According to r²SCAN+rVV10, a free-standing (111) slab of monoclinic (P21/c) ZrO₂ with 5 cation layers (double-sided H₂O adsorption, 5 per side per 49 Å² cell) (remark: not checked against measurements; some molecules are loosely bound and turn easily; sensitive to the arrangement of H) has an absolute vacuum-level difference between the two surfaces of 0.01 eV and an ionisation energy change ΔIE from the bare film (bulk band-edge reference, two-face average) of -1.70 eV. According to LDA on r²SCAN+rVV10 geometries, a free-standing (100) slab of antipolar orthorhombic (Pbca) Hf₀.₅Zr₀.₅O₂ with 6 cation layers (10.0 × 5.2 × 5.1 Å cell setting, Hf/Zr ordered in alternate layers, substitutional NH on 2 O site(s) per 27 Å² of each surface) (remark: not checked against measurements; sensitive to the arrangement of H) has an absolute vacuum-level difference between the two surfaces of 0.00 eV. According to LDA on r²SCAN+rVV10 geometries, a free-standing (001) slab of monoclinic (P21/c) HfO₂ with 4 cation layers (double-sided H₂O adsorption, 2 per side per 26 Å² cell) (remark: not checked against measurements; sensitive to the arrangement of H) has an absolute vacuum-level difference between the two surfaces of 0.01 eV. At the r²SCAN on r²SCAN+rVV10 geometries level, an unsupported (101) thin film of I41/amd anatase TiO₂ with a thickness of 4 metal-atom layers (2 by 1 cell, each surface having taken up 2 HCl for every 39 Å²) (remark: not checked against measurements; sensitive to the arrangement of H) shows an absolute vacuum-level difference between the two surfaces of 0.00 eV.